First-principles data

* AlFe₃ (space group No. 139), -3% (001) biaxial strain, out-of-plane dimension fixed: PBEsol average nearest-neighbour interatomic distance 2.398 Å, minimum first-shell distance around Al 2.394 Å, largest Al–ligand distance in the first coordination shell 2.410 Å
* CoTa₂ (space group No. 140), +2% (110) biaxial strain, out-of-plane dimension fixed: r2SCAN average nearest-neighbour interatomic distance 2.597 Å, minimum first-shell distance around Co 2.533 Å, largest Co–ligand distance in the first coordination shell 2.643 Å